DFT results

| Crystal | Symmetry | System | Functional | Remark | Result |
|---|---|---|---|---|---|
| Os2Sb | P21/m | spin-unpolarized | r2SCAN | - | atomic volume 21.4 Å3/atom |
| InTiSrSi2 | Pmn21 | - | r2SCAN | - | atomic volume 24.2 Å3/atom |
| ScAsF8 | P-1 | - | r2SCAN+rVV10 | - | atomic volume 13.3 Å3/atom |
| Ba5GeN2 | P21/m | - | r2SCAN+rVV10 | the magnetic order is undecided | magnetization M 0.06 μB/atom |
| Co4GeSi | Pna21 | double counting: fixed, bands: pbesol, kelvin: 600 | PBEsol+DMFT at 600 K with a fixed double counting, paramagnetic | - | charge gap of the paramagnetic DMFT solution 0.0 eV; DFT+DMFT mass enhancement factor 1.63; DMFT Sommerfeld coefficient C_el/T per formula unit 27.0 mJ/(mol K²); maximum persistent local moment μ_loc (one Cartesian component, paramagnetic DMFT) 0.35 μ_B; largest DMFT instantaneous local moment m_inst along the spin quantisation axis 1.43 μ_B |
| CrMgF7 | Imma | - | r2SCAN+U | - | formation energy from the elements -2.79 eV per atom |
| Zn2Pt3BaP2 | P-3m1 | - | r2SCAN | - | atomic volume 20.9 Å3/atom |
| RhZnLa2Se6 | P21/c | - | r2SCAN+rVV10 | - | magnetization M 0.00 μB/atom |
| Zn2N | Ia-3 | - | r2SCAN | - | atomic volume 12.6 Å3/atom |
| NbIn2O5 | P2/c | - | r2SCAN | - | formation energy from the elements -2.19 eV per atom |
| NbLuO3 | P63/mcm | - | r2SCAN | - | formation energy from the elements -3.10 eV per atom |
| VAl2Cd4Li5S12 | P2 | - | r2SCAN | - | formation energy from the elements -1.15 eV per atom |
| Zr2CO2 | C2/m | - | r2SCAN+rVV10 | - | formation energy from the elements -2.49 eV per atom |
| OsScO4 | P21/c | - | r2SCAN | - | atomic volume 11.4 Å3/atom |
| Cu5Pd2Ni | I4/mmm | - | r2SCAN | - | elastic shear modulus 57 GPa; Young's modulus of elasticity 155 GPa |
| Ga4Fe2Mo | I4/mmm | - | r2SCAN | - | atomic volume 15.4 Å3/atom |